{"compound": "chromium segregated at the Cu(111)∥Ru(0001) coincidence interface", "system": "1 solute per 0.72 nm², 13:12 surface unit cell match, twist angle 16.1°, Ru strain -2.7% and -2.7%", "method": "RPBE", "remark": "not checked against measurements; an idealized interface, with no sites tried inside the Ru", "solute segregation energy to the lowest-energy site from a substitutional site in bulk Cu (negative if bound) [eV]": -0.33}
{"compound": "Zn in the fcc-Cu Σ9(111)/(-1-15)[1-10] asymmetric tilt GB", "system": "solute on the Cu site 1.2 Å away from the interface plane, boundary area of 1.00 nm² per solute atom", "method": "r2SCAN meta-GGA", "remark": "this method missed its lab check", "energy of the segregated solute minus that of the solute on a substitutional site in bulk Cu [eV]": -0.06}
{"compound": "Os at the Cu/β-Si3N4 coincidence phase boundary, (111) plane of Cu against (0001) plane of β-Si3N4", "system": "lowest-energy interstitial position, area per solute 0.50 nm², commensurate at 9:1 surface cells, twist angle of 0°, in-plane strains of -0.3% and -0.3% in Si3N4", "method": "r2SCAN meta-GGA", "remark": "not checked against measurements; an idealized interface, with no sites tried inside the Si3N4", "energy of the segregated solute minus that of the solute on a substitutional site in bulk Cu [eV]": 0.91}
{"compound": "Sc at the coincidence interface between Cu(111) and bcc Ta(110)", "system": "1 solute per 0.78 nm², 14:10 surface unit cell match, twist angle 10.2°, Ta strain 3.1% and -2.7%", "method": "r2SCAN meta-GGA", "remark": "not checked against measurements; an idealized interface, with no sites tried inside the Ta", "solute segregation energy to the lowest-energy site from a substitutional site in bulk Cu (negative if bound) [eV]": -0.29}
{"compound": "phosphorus segregated at the Cu(111)∥Ti(0001) coincidence interface", "system": "1 solute per 0.66 nm², 4:3 surface unit cell match, twist angle 30°, Ti strain -0.6% and -0.6%", "method": "DFT (PBEsol)", "remark": "not checked against measurements; an idealized interface, with no sites tried inside the Ti", "solute segregation energy to the lowest-energy site from a substitutional site in bulk Cu (negative if bound) [eV]": -0.68}
{"compound": "Ag at the coincidence interface of Cu(111) with W(110)", "system": "one solute atom per 1.11 nm², matched at 10:8 surface cells, rotated by 5.3°, W strained by -0.3% and -2.3%", "method": "DFT (PBEsol)", "remark": "not checked against measurements; an idealized interface, with no sites tried inside the W", "solute segregation energy to the lowest-energy site from a substitutional site in bulk Cu (negative if bound) [eV]": -0.07}
{"compound": "Ge at the Cu(111)/TiN(111) coincidence interface with Ti-terminated TiN", "system": "0.66 nm² of interface per solute atom, surface cell ratio 4:3, relative rotation 30°, residual TiN strain -2.4% / -2.4%", "method": "RPBE", "remark": "not checked against measurements; an idealized interface, with no sites tried inside the TiN", "solute segregation energy to the lowest-energy site from a substitutional site in bulk Cu (negative if bound) [eV]": -0.51}
{"compound": "V at the coincidence interface of Cu(111) with cubic (3C) SiC(111) terminated by Si", "system": "solute in place of Cu, 1.0 Å away from the interface plane, areal density one solute per 0.72 nm², 13:9 cell matching, rotation angle 13.9°, SiC in-plane strains of -1.4% and -1.4%", "method": "r2SCAN meta-GGA", "remark": "not checked against measurements; an idealized interface, with no sites tried inside the SiC", "energy of the segregated solute minus that of the solute on a substitutional site in bulk Cu [eV]": -0.91}
{"compound": "Ar at the coincidence heterointerface formed by Ta-terminated trigonal Ta2N(0001) and Cu(111)", "system": "0.72 nm² of interface per solute atom, surface cell ratio 13:9, relative rotation 13.9°, residual Ta2N strain -1.2% / -1.2%", "method": "RPBE", "remark": "not checked against measurements; an idealized interface, with no sites tried inside the Ta2N", "solute segregation energy to the lowest-energy site from a substitutional site in bulk Cu (negative if bound) [eV]": -0.53}
{"compound": "Ti at the coherent interface of Cu(111) with two sheets of h-BN", "system": "one solute atom per 0.66 nm², matched at 1:1 surface cells, rotated by 0°, BN strained by 0.7% and 0.7%", "method": "r2SCAN+rVV10", "remark": "not checked against measurements; an idealized interface, with no sites tried inside the BN", "solute segregation energy to the lowest-energy site from a substitutional site in bulk Cu (negative if bound) [eV]": -0.04}